Computed values

Task: estimate the PET-MAD-S 1.6 (machine-learned potential) result for a Zn dopant on a Hg site (site 1 of 3) in Cd₂Hg₅Te₇ [I4̄m2, tetragonal] (1 out of 10).
Answer: substitution energy E_sub -0.73 eV

Q: What does DFT (PBEsol) give for the (110) surface of FeCo4Al5 [P4/mmm] (4.0 Å film)?
A: The magnetic moment is 0.37 Bohr magnetons per atom.

Task: estimate the PET-OMat-S (machine-learned potential) result for the (110) surface of WRu3Si2 [P4/mmm] (8.1 Å film).
Answer: surface formation energy 2.21 J m-2

Task: estimate the DFT-LDA result for a neutral C interstitial in ScCu5Ga7 [C2] (26-atom cell, from the pure elements) (remark: doubtful: it includes the strain energy of another functional's geometry).
Answer: E_form 2.87 eV

Task: estimate the HSE12 result for a S dopant on an O site in a sheet of LaOAt (1 out of 8).
Answer: electron affinity χ 2.21 eV

Q: What does r2SCAN meta-GGA give for a (101̄0)-oriented film of Y₄PdZn₂Al (approx. thickness: 7 Å, orientation: {211} (parent cubic basis), substitution: In for outermost Al)?
A: The mean density of states in a window of roughly ±0.2 eV centred on EF is 0.804 states/eV per atom.

Task: estimate the HSE06 hybrid DFT result for a (010)-oriented surface of laurionite-type HPbOI (4.2 Å thick).
Answer: surface formation energy 0.13 J m-2

Q: What does HSE06 hybrid DFT give for a (0001)-oriented surface of Mn [P6₃/mmc, hexagonal] (15.9 Å thick)?
A: The computed Eg is 0.00 eV.
Measurements on bulk Mn (β, P4132) find a band gap of 0 eV (metallic, no gap).

Q: What does DFT (PBEsol) give for a (100)-oriented surface of NbVB [I4/mmm, tetragonal] (8.2 Å thick)?
A: The WF is 4.04 eV.

Q: What does r2SCAN meta-GGA give for neutral antisite Sc on the vanadium sublattice in ScVCr₂O₆ [R3, rhombohedral] (40-site supercell)?
A: The total spin magnetic moment of the cell is 18 Bohr magnetons and the largest on-site spin moment is 2.532 Bohr magnetons.

Task: estimate the AM05 result for the (110) surface of cubic Rb3Bi [Fm-3m] (12.6 Å film).
Answer: surface formation energy 0.24 J m-2

Task: estimate the HSEsol result for Pt2CuAl [Pmmm].
Answer: bulk modulus B0 225 GPa

Task: estimate the HSE06 hybrid DFT result for Ti₈SnGeN₄O₂ [Imm2, orthorhombic].
Answer: formation energy from the elements -1.67 eV atom⁻¹

Task: estimate the HSE06 hybrid DFT result for the (100) surface of LaNiRuGe2 [I-4m2] (12.2 Å film).
Answer: WF 3.72 eV

Q: What does MACE-MPA-0 (machine-learned potential) give for neutral antisite Fe on the Si sublattice (next to 1 Fe and 2 Si) in Fe₂Hf₃Si₄ [C2/m, monoclinic] (36-atom cell, chemical potentials of the pure elements)?
A: The E_form is 0.73 eV.

Q: What does r2SCAN+D3(BJ)-ATM give for TaVSn₂Se₈ [P1̄, triclinic] (remark: doubtful: it includes the strain energy of another functional's geometry)?
A: The formation energy referenced to the C2/m phases of TaSnSe₄ and VSnSe₄ is -23.79 meV atom⁻¹.

Q: What does r2SCAN+SOC give for a Ba dopant on a Ca site in perovskite CaTiO₃ [Pnma, orthorhombic] (1 out of 8)?
A: The substitution energy E_sub is 1.05 eV.

Task: estimate the r2SCAN+rVV10 result for a neutral Ni-on-Ge antisite (site 2 of 3) in SrNiGe2 [P2/m] (32-atom cell).
Answer: mean density of states in a window of roughly ±0.4 eV centred on EF 0.471 states/eV per atom

Q: What does GW (G₀W₀@r2SCAN) give for InS [R3̄m, rhombohedral]?
A: The computed Eg is 1.90 eV.
Measurements on InS (orthorhombic, Pnnm) find a band gap of 1.9 eV.

Q: What does DFT (PBEsol) give for a Fe dopant on a Co site in TaRuCoAl [F4̄3m, cubic] (1 out of 8)?
A: The cell parameter a is 6.021 angstrom, the ⟨d⟩ from the doped site to its 8 NNs is 2.601 angstrom and the change in average atomic volume is -0.135 %.

Task: estimate the LDA (VWN) result for a (111)-oriented surface of L12 TiAl₃ [Pm3̄m, cubic] (4.6 Å thick) (remark: doubtful: it includes the strain energy of another functional's geometry).
Answer: surface formation energy 1.52 J m-2

Q: What does r2SCAN+SOC give for a S dopant on a Te site (site 4 of 5) in Ti₃Te₅ [P1̄, triclinic] (1 out of 20)?
A: The mean density of states in a window of roughly ±0.4 eV centred on EF is 0.679 states/eV per atom.

Q: What does r2SCAN+SOC give for a Hf dopant on an Y site (next to 3 N) in Y₈CN₃ [R3̄m, rhombohedral] (1 out of 32)?
A: The mean density of states in a window of roughly ±0.4 eV centred on EF is 0.679 states/eV per atom.

Task: estimate the DFT-LDA result for a (010)-oriented surface of Hf₂IrPd [Cmcm, orthorhombic] (9.6 Å thick).
Answer: mean density of states in a window of roughly ±0.2 eV centred on EF 0.965 states/eV per atom